Simulation summary

| crystal | functional | remark | surface reaction energy ΔE, each adsorbate in its own cell [eV] |
|---|---|---|---|
| reaction Ni(Cp)* + O* → Ni* + cyclo[CH(O)CHCHCHCH]* on Ni(111) | r2SCAN+rVV10//rev-vdW-DF2 | this method puts whole depositions too far uphill | 1.24 |